Computed values

| Crystal | System | Theory | Remark | Energy of the final state relative to the neutral dangling bond alone and H2S in the gas [eV] |
|---|---|---|---|---|
| •C≡Si_3 centre near the polar-face 4H-SiC/SiO₂ interface | 0.8 Å into the 4H-SiC from interface 2, the C face, (000-1), of 4H-SiC against SiO2, total charge 0, reaction: C• + H2S → C-SH + H | LC-ωPBE | one path at one site in one model; the bonds that change differ from those named; the end is hardly a minimum; not checked against measurements | 2.66 |